| crystal | symmetry | theory | me* [mₑ] |
|---|---|---|---|
| NaLiPaSe3 | P21/m | r2SCAN+rVV10 | 26.00 |
| orthorhombic ZnAlCrS₄ | Imma | DFT (r2SCAN) | 0.78 |
| cubic RhSbTe | P2₁3 | DFT (r2SCAN) | 1.40 |
| monoclinic K₂MgI₂Br₂ | C2/m | r2SCAN+rVV10 | 0.34 |
| tetragonal SrLaON | P4/mmm | DFT (r2SCAN) | 0.40 |
| triclinic CsRbSnTe₃ | P1̄ | r2SCAN+rVV10 | 1.30 |
| monoclinic Cs₂RuO₂F₄ | C2/m | DFT (r2SCAN) | 7.80 |
| RbK2OI | P4/mmm | r2SCAN+rVV10 | 0.36 |
| triclinic LiPb₂NiO₆ | P1 | r2SCAN+U | 0.38 |
| triclinic C₁₀H₁₆Cl₂N₄O₃ | P1̄ | r2SCAN+rVV10 | 13.00 |
| NaZnMoO4(OH) | Pnma | DFT (r2SCAN) | 2.50 |
| trigonal CdPtCl₆ | P3̄1c | r2SCAN+rVV10 | 5.30 |
| LuAlO3 | Pnma | DFT (r2SCAN) | 0.78 |
| Ac2MgCrO6 | P21/c | r2SCAN+U | 6.90 |
| monoclinic Na₃PrHo₂Se₆ | C2/m | r2SCAN+rVV10 | 0.50 |
| monoclinic Sr₂YAgSe₄ | P2/m | r2SCAN+rVV10 | 0.47 |
| monoclinic LiZnF₄ | P2₁/c | DFT (r2SCAN) | 3.40 |
| orthorhombic ordered Cd₀.₅Zn₀.₅S | Pna2₁ | DFT (r2SCAN) | 0.19 |
| orthorhombic HoAgSe₂ | P2₁2₁2₁ | DFT (r2SCAN) | 0.88 |
| triclinic C₂₄H₂₄B₂O₆ | P1̄ | r2SCAN+rVV10 | 5.00 |
| K2PdI2Br2 | Pmm2 | r2SCAN+rVV10 | 0.66 |
| rhombohedral TlInAt₂ | R3̄m | r2SCAN+rVV10 | 0.25 |
| Li2Ba2BiP | P-6m2 | r2SCAN+rVV10 | 0.42 |
| triclinic TiGeSe₃ | P1̄ | r2SCAN+rVV10 | 2.50 |